Compound, Symmetry, Case, measured, Functional, Remark, Result
Ga₂NbSbO₈, #8, -, -, r2SCAN meta-GGA, -, frequency of the lowest Γ-point optical mode (negative values denote imaginary frequencies) 103.8 cm^-1; average high-frequency dielectric constant 3.994; direction-averaged n(0) 1.998
Bi₄AsO₄I, #12, -, -, MACE-MPA-0 (machine-learned potential), -, frequency of the lowest Γ-point optical mode (negative values denote imaginary frequencies) -50.53 cm^-1
InGaSSe, -, nanosheet, -, r2SCAN meta-GGA, -, directionally averaged hole effective mass (harmonic mean) 0.307 m_e
GaCBr, P-3m1, on the lattice of GaCI, -, DFT-LDA, -, D(E) averaged from about 0.2 eV below to about 0.2 eV above E_F 0.142 states/eV per atom
MgHgZn6S8, P3m1, -, -, GGA-PBEsol, -, crystal density 4.458 g/cm3; average distance from each atom to its closest neighbor 2.344 Å; a-axis lattice constant 3.846 Å; c-axis length 25.41 Å; average nearest-neighbor distance at the 4-coordinate Mg site 2.406 Å
HfVO₄ (hafnium vanadium oxide), #166, on the lattice of HfSnO4, -, GGA-PBEsol, -, net magnetic moment μ 0.17 μ_B/atom
Sn₂GeSiO₈, #82, -, -, HSE06@PBE, -, theoretical minimum direct band gap 2.982 eV
cubic Ba₂BiTaO₆, #225, +1% uniaxial strain along [111], -, GGA-PBE, doubtful, directionally averaged hole effective mass (harmonic mean) 0.374 m_e
Mo₃ReS₈ (molybdenum rhenium sulfide), #25, -3% biaxial strain in the (010) plane, -, PBE+D3(BJ), -, a-axis lattice constant 3.040 Å; lattice parameter b 12.22 Å; c-axis length 5.288 Å; crystal density 6.174 g/cm3; average distance from each atom to its closest neighbor 2.381 Å; shortest S–neighbor distance in the first coordination shell 2.369 Å
PbGe₃ (lead germanide), #156, -, -, DFT-LDA, -, enthalpy of formation 0.18 eV per atom
InGaZnO₄ (indium gallium zinc oxide), #160, +2% uniaxial strain along [11-20], "InGaZnO4 (R-3m): density = 6.1 g/cm³ (single crystal, epitaxial film, X-ray reflectivity)", GGA-PBEsol, -, a-axis lattice constant 3.314 Å; c-axis length 25.65 Å; crystal density 6.324 g/cm3; average distance from each atom to its closest neighbor 1.983 Å; shortest Ga–neighbor distance in the first coordination shell 1.920 Å; maximum first-shell Ga–neighbour separation r_max 1.969 Å
Te₄Se₅, #1, P1 order with 67% unlike pairs, -, PET-OMAD-S (machine-learned potential), -, energy relative to the P1 ordering with 89% unlike pairs 12.22 meV/atom
ordered Sn₁.₅Ge₁.₅N₄, #6, +2.25% biaxial strain in the (100) plane, -, SevenNet-l3i5+D3(BJ) (machine-learned potential), -, mean atomic volume 14.9 Å³/atom
In₂GaAlSb₄ (indium gallium aluminum antimonide), #160, -, -, PET-OMat-S (machine-learned potential), without LO-TO splitting, top zone-centre optical mode 300 cm^-1
MgCd₄Se₂Te₃, #119, +1.5% uniaxial strain along [110], -, PET-OMAD-S (machine-learned potential), -, strain-induced change in total energy 0.577 meV/atom; longitudinal stress in uniaxial tension (+) or compression (−) 0.395 GPa
MgSnN₂ (magnesium tin nitride), #160, +2% biaxial strain in the (11-20) plane, -, DFT-LDA, -, strain-induced change in total energy 8.077 meV/atom; mean biaxial stress (tension positive) 4.562 GPa